SCAN gives CdHgZn2S2Se2 [P3m1] (3 + 3 superlattice) a CBM effective mass of 0.11 m_0.
r2SCAN meta-GGA predicts that monoclinic Mg₃CdSe₂S₂ [Cm] (1 + 1 superlattice) has a CBM effective mass of 0.24 m_0.
r2SCAN meta-GGA gives rhombohedral AlBiO₃ [R3m] a CBM effective mass of 0.31 m_0.
r2SCAN+D3(BJ) predicts that hexagonal HCdOCl [P6₃mc] has a CBM effective mass of 0.33 m_0.
DFT (PBE) predicts that tetragonal PbZrBa₂O₆ [P4/mmm] (1 + 1 superlattice) (remark: doubtful: the gap is so narrow that the bands may be inverted) has a CBM effective mass of 0.18 m_0.
r2SCAN meta-GGA gives trigonal V₂Cs₂I₃Br₃ [P-3m1] (2 + 2 superlattice) (remark: not the ground state) a CBM effective mass of 1.52 m_0.
PBE+D3(BJ) gives SiGeO4 [F-43m] a CBM effective mass of 0.49 m_0.
GLLB-SC predicts that trigonal CdZnTe₂ [P3m1] (2 + 2 superlattice) has a CBM effective mass of 0.08 m_0.
DFT (PBEsol) gives tetragonal B₂TaNbO₈ [I-4m2] (1 + 1 superlattice) (remark: doubtful) a CBM effective mass of 3.68 m_0.
GLLB-SC gives rhombohedral PbCaCl₄ [R-3m] (1 + 1 superlattice) a CBM effective mass of 0.88 m_0.
r2SCAN meta-GGA predicts that tetragonal InAlAg₂Te₄ [I-4] (1 + 1 superlattice) has a CBM effective mass of 0.11 m_0.
DFT (PBE) gives triclinic Ge₂SnSiO₈ [P1] (1 + 1 superlattice) a CBM effective mass of 0.52 m_0.